First-principles data

We ran DFT (PBE) on Sc₃P₂ (space group P4/m) ((001) biaxial strain, ε = -1%) and found that its calculated Eg is 0.0 eV.

When Ca₄FeTaO₈ (space group Cmmm) is calculated with SevenNet-l3i5 (machine-learned potential) (remark: without LO-TO splitting), the top zone-centre optical mode is 864 cm^-1.

We ran r2SCAN meta-GGA on YScIn2N4 (space group R-3m) (-3% uniaxial strain along [11-20]) and found that its static εr is 42.

We ran PBE+U on GdFe6Ga2Al4 (space group Immm) and found that its E_form is -0.4 eV atom⁻¹.

We ran DFT (PBE) on InGa₂AlO₆ (space group Cm) (+1.6% biaxial strain parallel to (001), zero out-of-plane strain) (remark: doubtful) and found that its mh* (harmonic average over directions) is 7.227 m₀.

When Al3PAs2 (space group Imm2) is calculated with PBEsol+D3(BJ), the calculated Eg is 1.3 eV.

When TaNbO4 (space group Cmmm) is calculated with r2SCAN meta-GGA, the N(E) within ~0.2 eV of EF is 0.454 states/eV per atom.

We ran DFT (PBEsol) on Sc₃B₅N₈ (space group P3m1) and found that its N(E) within ~0.4 eV of EF is 0.276 states/eV per atom.

We ran r2SCAN meta-GGA on NaZnF3 (space group Pnma) (-1.5% biaxial strain in the (001) plane) and found that its longest Na–X distance (X = first-shell neighbor) is 2.709 angstrom and its out-of-plane strain ε⊥ for the (001) orientation is 1.544 %.

When SnZr₅N₈ (space group R-3m) is calculated with DFT (PBEsol), the calculated Eg is 1.1 eV.

We ran r2SCAN meta-GGA on PbHgSe₂ (space group P-6m2) (at a pressure of 0.5 GPa) and found that its calculated Eg is 0.0 eV.

When ZrSi₃O₈ (space group C2) is calculated with DFT (PBEsol) (remark: doubtful), the mh* (harmonic average over directions) is 3.509 m₀.